ScAlO3 (R3c) / GGA-PBEsol (remark: doubtful) / electron effective mass m*: 6.26 m₀